ωB97X-D3(BJ) predicts that gaseous HfEt(NMe2)3⁻ (doublet, anion of: tris(dimethylamido)(ethyl)hafnium) (remark: the ion is at best metastable) has a Hirshfeld partial charge on hafnium of 0.48 e, a q<sub>Hirshfeld</sub>(Et) of -0.34 e, a lowest Hirshfeld charge on a single dimethylamido ligand of -0.42 e, a highest charge on one dimethylamino ligand from Hirshfeld population analysis of -0.31 e, a Hirshfeld spin population on the Hf atom of 0.67 and a Hirshfeld spin population of the C2H5 ligand of 0.04. ωB97X-D3(BJ) gives gaseous HfCl4(CO) (name: carbonyltetrachlorohafnium) a Hirshfeld partial charge on hafnium of 0.59 e, a per-atom Cl Hirshfeld charge of -0.18 e and a carbonyl ligand Hirshfeld charge q(CO) of 0.13 e. ωB97X-D3(BJ) gives gaseous HfCl(OH)2⁻ (singlet, anion of: chlorodihydroxohafnium) a Hirshfeld partial charge on hafnium of 0.04 e, a Hirshfeld partial charge on chlorine of -0.37 e and a charge on each hydroxyl ligand (Hirshfeld) of -0.34 e. ωB97X-D3(BJ) predicts that gaseous Hf(NCO)2 (name: bis(isocyanato)hafnium) has a Hirshfeld partial charge on hafnium of 0.59 e and a Hirshfeld charge on each isocyanato ligand of -0.30 e. ωB97X-D3(BJ) gives gaseous HfCpH⁺ (doublet, cation of: (cyclopentadienyl)hydridohafnium) a Hirshfeld partial charge on hafnium of 0.92 e, a Hirshfeld partial charge on the cyclopentadienyl (Cp) ligand of 0.20 e, a partial charge (Hirshfeld) of the lone H on central Hf of -0.13 e, a Hirshfeld spin population on the Hf atom of 0.87, a Hirshfeld spin population on the Cp ligand of 0.12 and a Hirshfeld spin population ρ<sub>spin</sub> of the single-atom H substituent on the central Hf of 0.01.